DFT results

monoclinic gallium aluminum nitride (GaAl2N3) (space group Cm, monoclinic) | r2SCAN+rVV10 | bulk modulus: 209 GPa
rhombohedral YCr(BO3)2 (space group R-3, rhombohedral) | r2SCAN+rVV10 | bulk modulus: 181 GPa